Calculated properties

Compound; Symmetry; Method; Result
ordered Ca₂Se₀.₅S₂.₅; Cm, monoclinic; DFT (r2SCAN); "density 2.881 g/cm³; mean distance to the nearest neighbour 2.587 Å; lattice constant a 8.484 Å; lattice constant b 7.457 Å; lattice constant c 7.283 Å; β of the conventional cell 90.88 °"
AsGa₄PSb₂; Pmm2, orthorhombic; DFT (r2SCAN); "density 5.221 g/cm³; mean distance to the nearest neighbour 2.511 Å; lattice constant a 4.139 Å; lattice constant b 4.140 Å; lattice constant c 11.66 Å; mean distance from the Ga site to its 4 nearest neighbours 2.534 Å"
scandium ruthenium phosphide Sc₂RuP; Amm2, orthorhombic; DFT-PBEsol; "density 5.406 g/cm³; mean distance to the nearest neighbour 2.559 Å; lattice constant a 3.766 Å; lattice constant b 3.684 Å; lattice constant c 9.830 Å; mean distance from the Sc site to its 7 nearest neighbours 2.751 Å"
LiScO₂ (lithium scandate); I4̄2d, tetragonal; DFT (r2SCAN); "density 2.820 g/cm³; mean distance to the nearest neighbour 1.994 Å; lattice constant a 4.538 Å; lattice constant c 9.596 Å; mean distance from the Sc site to its 4 nearest neighbours 1.984 Å"